Calculated properties

2H-MoSe2 (P63/mmc) with Re on 3.12% of the Mo sites (5.0×10²⁰ cm⁻³), bulk layered crystal, periodic array of neutral dopants, at the undoped r2SCAN+rVV10 lattice, no spin-orbit coupling | r2SCAN on r2SCAN+rVV10 geometries (remark: the same calculation in HSE06 missed its lab check) | optical effective mass m*_opt from rigidly filling the undoped host's conduction band with as many electrons 0.668 m₀ | unscreened plasma frequency ħω_p (rigid-band model of the undoped host, same electron density) 1.02 eV
3C-SiC (F-43m) with Sb on 1.56% of the Si sites (7.6×10²⁰ cm⁻³), periodic array of neutral dopants, at the undoped r2SCAN lattice, no spin-orbit coupling | TASK on r2SCAN geometries (remark: the same calculation in HSE06 missed its lab check) | optical effective mass m*_opt from rigidly filling the undoped host's conduction band with as many electrons 0.322 m₀ | unscreened plasma frequency ħω_p (rigid-band model of the undoped host, same electron density) 1.80 eV
Si3Ge (P-4m2 phase) in which phosphorus substitutes for 3.12% of the germanium (3.8×10²⁰ P atoms per cubic centimeter), ordered alloy, neutral dopants in a periodic supercell, undoped r2SCAN lattice parameters, without SOC | LAK on r2SCAN geometries (remark: the same calculation in HSE06 missed its lab check; the sampled k-points may miss some valleys) | optical effective mass of the undoped host with the same number of electrons added in a jellium background 0.440 m₀ | bare free-carrier plasmon energy of the impurity-free host with the same number of added electrons in jellium 1.09 eV
substitutionally doped 2H-MoSe2 (P63/mmc, V on Mo, site fraction 12.5%, N_V = 2.0×10²¹ cm⁻³), layered bulk crystal, periodic neutral dopants, pristine r2SCAN+rVV10 cell, no SOC | LAK on r2SCAN+rVV10 geometries (remark: the same calculation in HSE06 missed its lab check; the sampled k-points may miss some valleys) | optical effective mass of the undoped host with the same number of holes in a jellium background 1.07 m₀ | unscreened plasmon energy of the undoped host at matched hole density in a homogeneous neutralizing background 1.61 eV
substitutionally doped 2H-MoS2 (P63/mmc, Nb on Mo, site fraction 12.5%, N_Nb = 2.3×10²¹ cm⁻³), layered bulk crystal, periodic neutral dopants, pristine r2SCAN+rVV10 cell, no SOC | r2SCAN on r2SCAN+rVV10 geometries (remark: the same calculation in HSE06 missed its lab check) | m_opt (pristine host, rigid-band model, equal hole density) 0.963 m₀ | bare plasma energy for the same number of holes in the rigid bands of the undoped host 1.82 eV
substitutionally doped 2H-MoS2 (P63/mmc, As on S, site fraction 6.25%, N_As = 2.3×10²¹ cm⁻³), layered bulk crystal, periodic neutral dopants, pristine r2SCAN+rVV10 cell, no SOC | LAK on r2SCAN+rVV10 geometries (remark: the same calculation in HSE06 missed its lab check) | m_opt (pristine host, rigid-band model, equal hole density) 0.968 m₀ | bare plasma energy for the same number of holes in the rigid bands of the undoped host 1.81 eV
As-doped 3C-SiC (F-43m, 7.6×10²⁰ cm⁻³, 1.56% of Si sites substituted), neutral dopants arranged periodically, fixed undoped r2SCAN cell, without spin-orbit interaction | r2SCAN (remark: the same calculation in HSE06 missed its lab check) | optical effective mass m*_opt from rigidly filling the undoped host's conduction band with as many electrons 0.343 m₀ | unscreened plasma frequency ħω_p (rigid-band model of the undoped host, same electron density) 1.74 eV
2H-MoS2 (P63/mmc) with V on 12.5% of the Mo sites (2.3×10²¹ cm⁻³), bulk layered crystal, periodic array of neutral dopants, at the undoped r2SCAN+rVV10 lattice, no spin-orbit coupling | HSE06 on r2SCAN+rVV10 geometries (remark: this method missed its lab check) | m_opt (pristine host, rigid-band model, equal hole density) 0.880 m₀ | bare plasma energy for the same number of holes in the rigid bands of the undoped host 1.90 eV